crystal  symmetry  case  functional  remark  result
SnGeSSe  Pm  shear strain of +2.25% between the [100] and [001] directions  r²SCAN+rVV10  -  calculated band gap 0.49 eV
V6Cr2Mo3In  Immm  at 3 gigapascals  r2SCAN  -  volume per atom 13.8 Å3/atom
CH7P7O4  Pc  -  HSEsol  doubtful  directional harmonic mean hole mass ⟨1/mh*⟩⁻¹ 1.352 m_0
CuRuTi2  P4/mmm  -  PET-OMat-S (machine-learned potential)  -  elastic stiffness coefficient c44 73.46 GPa; Voigt-Reuss-Hill Poisson ratio ν_VRH 0.305; longitudinal sound velocity vl (polycrystalline) 5.803 km/s; transverse wave speed cT in a polycrystalline solid 3.074 km/s; Debye temperature from elastic wave velocities 418.5 K